Calculated properties

1. KSc3O5 (100) surface (space group Pnma, orthorhombic): r2SCAN+rVV10 ionisation energy 5.07 eV
2. Al2WO6 (space group P4_2/mnm, tetragonal): r2SCAN+U K0 242 GPa
3. PdHf4Zr3O16 (space group P1): HSE06 theoretical VBM–CBM gap 3.22 eV
4. ZrGe2 (space group Cmcm, orthorhombic): r2SCAN shear modulus G 79 GPa, E-modulus 193 GPa